{"formula": "Sc4CoRu2Ga", "sg": "R-3m", "xc": "DFT-r2SCAN", "electrons per atom (filled shells, Ga 4s)": 1.2, "band centre from the Fermi level (filled shells, Ga 4s) [eV]": -6.79, "electrons per atom (filled shells, Ga 4p)": 2.6, "band centre from the Fermi level (filled shells, Ga 4p) [eV]": -2.35}
{"formula": "Y6Ir5Al7", "sg": "P63/mcm", "xc": "DFT-r2SCAN", "mean Bader charge (Y) [e]": 1.58, "mean Bader charge (Ir) [e]": -3.51, "mean Bader charge (Al) [e]": 1.15}